{"formula": "Ge₂SeTe", "sg": "Pmc2₁, orthorhombic", "case": "two-dimensional (2D) nanosheet, 2-layer", "xc": "LDA", "remark": "doubtful: the cells may differ in a second way, such as a distortion that only some of them made, so their differences needn't come from the stated change", "theoretical Eg [eV]": 0.59}